Simulation summary

Ba3InSb2O9 [P-3m1] | HSE06 | bulk modulus K: 144 GPa
MgTaRh2 [P4/mmm] | MACE-MPA-0 (machine-learned potential) | bulk modulus K: 131 GPa